Computed values

We ran r2SCAN meta-GGA on Al2Pt [#225] (CaF2-type, under pure shear stress on (110) along [1-10]) (remark: this method missed its lab check; in r2SCAN an instability sets in before the peak) and found that its τ_ideal/G is 0.549.